Simulation summary

GGA-PBE predicts that FeCoB2 (P21/m) (+0.8% biaxial strain in the (001) plane) has an electronic DOS in a window of about ±0.2 eV centered on the Fermi energy of 0.647 states/eV per atom, a spin polarisation near the Fermi level of -69.43 %, a maximum local spin moment of 1.093 Bohr magnetons, an E(ε) − E(0) of 1.328 meV per atom and an average in-plane normal stress (+ tensile, − compressive) of 3.421 GPa.